First-principles data

Formula & Symmetry & Case & Method & Remark & Substitution energy [eV] \\
\hline
Hf4GaSnN2 & P-6m2 & Zr substituting for Hf (site 2 of 2), 1 in 16 & SevenNet-l3i5 (machine-learned potential) & - & -0.05 \\
kyanite (Al2SiO5) & - & Pt replacing Al (site 4 of 4), 1 out of 8 & DFT-HSE06 & - & 8.49 \\
tetragonal perovskite monostrontium ruthenate & I4/mcm, tetragonal & Zr replacing Sr, 1 out of 8 & DFT-HSE06 & doubtful: it includes the strain energy of another functional's geometry & -1.22 \\
VIrAl2 & Fm-3m & Pt substituting for Ir, 1 in 8 & DFT-PBEsol & - & -0.34 \\
strontium platinum phosphide SrPt3P & C2/m, monoclinic & Pd replacing Pt (12-fold site), 1 out of 18 & BEEF-vdW & doubtful: it includes the strain energy of another functional's geometry & -0.02 \\
monoclinic caesium tetraiodocadmate & P2_1/m, monoclinic & In replacing Cd, 1 out of 4 & DFT-PBEsol & - & 1.01 \\
Ga4Al2BP7 & R3m & Sn substituting for Ga (site 4 of 4), 1 in 16 & PET-OMat-S (machine-learned potential) & - & 1.08 \\
rubidium cadmium germanide Rb2CdGe & Cmcm, orthorhombic & Bi replacing Ge, 1 out of 8 & DFT-HSE06 & doubtful & -0.65 \\
2H-niobium(IV) sulfide & - & Se replacing Nb, 1 out of 8 & rev-vdW-DF2 & doubtful: it includes the strain energy of another functional's geometry & 4.79 \\
cubic trizirconium tetranitride & - & Sn replacing Zr, 1 out of 12 & DFT (LDA) & doubtful: it includes the strain energy of another functional's geometry & 5.85 \\
K2YSbSe4 & P2/m, monoclinic & I replacing Se (next to 1 Sb and 2 Y), 1 out of 16 & PET-MAD-S 1.6 (machine-learned potential) & - & 0.36 \\
V5BGe3 & P6_3/mcm, hexagonal & Ti replacing vanadium (8-fold site), 1 out of 20 & WC & doubtful: it includes the strain energy of another functional's geometry & -0.43 \\